{"compound": "amorphous indium zinc oxide with an atomic In:Zn ratio of 1:2", "system": "O atom (bonded to 1 In and 3 Zn at 1.95 to 2.15 Å), quenched sample no. 6, free of defects", "method": "HSE06 on r2SCAN geometries", "remark": "such values missed their lab check; a learned potential made the glass", "quadrupole coupling C_Q of ¹⁷O [MHz]": -2.45}
{"compound": "H2O2 adsorbed on fluorinated bixbyite Y2O3(111) with 3.1 bridging F per nm²", "system": "coverage 0.52 per nm², reacted: split into O2H (on Y) and H (on O), 1 O-H bond opened", "method": "HSE06-D3//r2SCAN+rVV10", "remark": "not checked against measurements; other products may be lower", "reactive adsorption energy from the gas (negative if exothermic) [eV]": -2.20}
{"compound": "amorphous indium gallium oxide with an atomic In:Ga ratio of 2:1", "system": "Ga atom (bonded to 5 O at 1.88 to 2.06 Å), quenched sample no. 8, free of defects", "method": "r²SCAN", "remark": "such values missed their lab check; a learned potential made the glass", "quadrupole coupling C_Q of ⁷¹Ga [MHz]": -17.5, "field-gradient asymmetry η": 0.43}
{"compound": "ZrSiO4 in the amorphous state", "system": "one H2O molecule, at one cell's bottleneck, in a ring of 2 Zr, 4 Si and 6 O atoms, centred 2.05 Å from the nearest atom of the undisturbed glass, closest contact H to O 1.90 Å", "method": "transition-state theory on r2SCAN+rVV10", "remark": "not checked against measurements; a learned potential made the glass; bonds of the glass change; may hold only below about 10^-7 Pa; for the intact gas, which may also react with the glass; one of the path's saddles is unconfirmed, so the barrier may be too low; a lower path may be missing; uncertain by an order of magnitude or more; a real film may be far more permeable", "log10 of the permeability in mol/(m s Pa) (that cell's, dilute gas, 25 °C)": -21.9}
{"compound": "decomposition of surface-bound NH3 to surface-bound NH2 and H on Rh(211) with 5.6 coadsorbed Cl atoms per nm²", "system": "A = 1.07 nm²", "method": "harmonic transition-state theory on rev-vdW-DF2", "remark": "this method missed its lab check on clean surfaces' barriers; the barrier may be too high, as the path starts above the reactants' lowest state; the layer rearranges into a higher form than its reference, and a lower one may exist", "log10 of the forward rate constant in s⁻¹ (200 °C)": -2.6, "log10 of the forward rate constant in s⁻¹ (300 °C)": 0.1, "log10 of the forward rate constant in s⁻¹ (400 °C)": 2.0, "log10 of the backward rate constant in s⁻¹ (300 °C, per site at unit coverages)": 4.9}
{"compound": "protonolysis reaction W(CH3)6(g) + N2H4(g) → W(NH2NH)(CH3)5(g) + CH4(g)", "method": "ωB97X-D3(BJ)", "activation entropy at 298 K and 1 bar (from separated reactants, singlet path) [J/(mol K)]": -207.3, "zero-point contribution to the activation enthalpy (from separated reactants, singlet path) [kJ/mol]": 6.1}
{"compound": "LaAlO3 in the amorphous state", "system": "one Ar atom, at rest in the lowest-energy site of one cell, centered 2.52 Å from the nearest atom of the pristine glass, shortest contact Ar–O 2.73 Å", "method": "r2SCAN+rVV10", "remark": "a learned potential made the glass", "Bader charge of Ar [e]": -0.03, "largest displacement of an atom of the glass [Å]": 0.29, "strain energy of the glass [eV]": 0.30}
{"compound": "inward diffusion of H at the ferromagnetic Co(0001) surface", "system": "most weakly bound atom of a 10.5 atoms/nm² H adlayer (5 per cell), the rest remaining adsorbed, from its most stable subsurface site within 2.15 Å of the surface to its most stable site at a depth of 2.15–4.3 Å", "method": "BEEF-vdW on rescaled rev-vdW-DF2 geometries", "remark": "not checked against measurements", "overall barrier (without zero-point energy) [eV]": 0.60}
{"compound": "interstitial H in amorphous In-Ga-Sn-Zn oxide (In:Ga:Sn:Zn = 2:1:1:2)", "system": "mean over samples, Fermi level at the conduction band minimum, against ½H2", "method": "HISS", "remark": "a learned potential made the glass; the activation energy is too high, to judge by measurements on In-Ga-Zn oxides", "lowest formation energy plus long-range migration barrier (charge +1) [eV]": 0.56}
{"compound": "orthorhombic Hf0.5Zr0.5O2(100) on amorphous SiO2", "system": "O atom (bonded to 2 Hf at 2.05 to 2.59 Å and 2 Zr at 2.08 to 2.12 Å; 2.8 Å from the defect's centre; 2.9 Å into the orthorhombic Hf0.5Zr0.5O2 from the interface) at an O vacancy (charge 0; 4.5 Å into the orthorhombic Hf0.5Zr0.5O2 from the interface) in a stack", "method": "HSE06 ΔSCF", "remark": "atoms' shifts narrowly missed their lab check; one small model of the interface; the alloy is an ordered stand-in", "core-level O 1s binding-energy shift (relative to the same atom without the defect) [eV]": -0.02}
{"compound": "amorphous Si40O70 cell representing SiOₓ at x = 1.75", "system": "one He atom, lowest-energy interstitial site of one cell, centre 3.13 Å from the nearest pristine host atom, shortest contact with the host He···O 3.12 Å", "method": "PBE0-D3(BJ) on r2SCAN+rVV10 geometries", "remark": "not checked against measurements; the glass is a bond-switching model", "solution energy (from the free gas, negative if bound) [eV]": -0.06}
{"compound": "(0001) surface of α-quartz SiO2 at 9.7 F nm⁻², after substitution of 4.2 O nm⁻² by 2 F apiece", "system": "cell area 1.44 nm²", "method": "r2SCAN+rVV10", "remark": "from a provisional projection", "mean F-Si ICOHP (added F bonded to 1 Si) [eV]": -9.17, "mean F-Si bond order ICOBI (added F bonded to 1 Si)": 0.68}
{"compound": "Cl-modified Cu(111) (13.7 Cl nm⁻² added to the bare surface)", "system": "recoil ejection of Cu from the surface, outward normal impulse on the copper atom, bound to the surface via 4 chlorine neighbors and recessed 1.10 Å from the highest atom, 0.66 nm² simulation cell at 0 K", "method": "r2SCAN+rVV10 on r2SCAN geometries", "remark": "the same calculation in r2SCAN missed its lab check on differences between elements' cohesive energies", "frozen-atom removal energy (to take neutral Cu far away with every atom frozen) [eV]": 5.43}
{"compound": "Hf0.5Zr0.5O2:Al,Ta (6.25 and 6.25 cat%, respectively) in the monoclinic P21/c phase", "system": "polar-phase (001) in-plane lattice, ε_∥ = 0%, this phase in its lowest-energy epitaxial orientation, single quasirandom Hf14Zr14Al2Ta2O64 supercell", "method": "LDA", "remark": "not checked against measurements", "shortest edge of the pseudocubic cell [Å]": 4.958, "middle edge of the pseudocubic cell [Å]": 5.193, "longest edge of the pseudocubic cell [Å]": 5.196}
{"compound": "cubic AlAs", "system": "substitutional silicon impurity at the aluminum site paired with a substitutional silicon impurity at the aluminum site, charge 0, atom: As with 1 Si at 2.34 Å and 2 Al at 2.46 Å, 2.3 Å from the defect", "method": "PBEsol ΔSCF on r2SCAN geometries", "remark": "such values missed their lab check; one k-point can split like atoms by about 0.3 eV", "core-level As 3d binding-energy shift (relative to the perfect crystal) [eV]": -0.24}
{"compound": "aniline adsorbed on bare monoclinic ZrO2(001)", "system": "coverage 0.93 per nm², intact", "method": "r2SCAN+rVV10", "remark": "the surface is metastable, as it has a lower form", "deformation energy of the surface [eV]": 0.23, "deformation energy of the adsorbate [eV]": 0.08, "interaction energy of the deformed adsorbate and surface [eV]": -1.85, "nonlocal dispersion term of the adsorption energy [eV]": -0.40}